First-principles data

Formula	Symmetry	System	Theory	Remark	Result	lab value
V2Mn	P-3m1	(0001) surface, 7.8 Å film	DFT-PBE	doubtful	work function 3.84 eV	-
Al2PAs	R3m	S substituting for P, 1 in 7	DFT-PBE	-	calculated widest gap near the Fermi level 1.390 eV; calculated gap between filled and empty levels 0.000 eV	-
LiAg7	Fm-3m	In substituting for Ag (next to 12 Ag), 14.3% In	DFT (LDA)	-	lattice constant a 8.050 Å; mean distance from the doped site to its 12 nearest neighbours 2.846 Å; change in volume per atom 3.432 %	-
HfTiO4	C2/m	(001) surface, 19.4 Å film	DFT-r2SCAN	-	ionization potential 7.00 eV	-
SnSiO4	Cmmm	-	DFT-r2SCAN	-	calculated widest gap near the Fermi level 2.920 eV; calculated gap between filled and empty levels 2.920 eV	-
sederholmite (NiSe)	-	In-for-Ni substitution (In(Ni)), site fraction 1/16	DFT-PBEsol	doubtful: it includes the strain energy of another functional's geometry	substitution energy 0.99 eV	-
NbW2CrP2	P4mm	-	AM05	-	density of states within about 0.4 eV of the Fermi level 0.564 states/eV per atom	-
NbW2Mo3(100)	C2/m	14.2 Å thick layer	MACE-MPA-0 (machine-learned potential)	-	surface energy 3.81 J/m²	-
niggliite (PtSn)	-	(11-20) surface, 6.2 Å thick layer	DFT-PBEsol	-	surface energy 1.20 J/m²	-
GeSi3O8	C2/m	neutral Ge-on-Si antisite (site 2 of 2), 36-atom cell	HSE06@PBE	-	calculated widest gap near the Fermi level 5.851 eV; calculated gap between filled and empty levels 5.851 eV	-
NbMoS4	C2/m	freestanding sheet, 2 monolayers	DFT (LDA)	-	work function 6.27 eV	-
kyanite (Al2SiO5)	-	neutral Si monovacancy (V(Si)) (site 1 of 2), 32 atoms per supercell	r2SCAN+D4	-	calculated widest gap near the Fermi level 4.157 eV; calculated gap between filled and empty levels 1.219 eV	undoped Al2SiO5 (kyanite, P-1): band gap 9.4 eV (300 K, normal-incidence specular reflectance)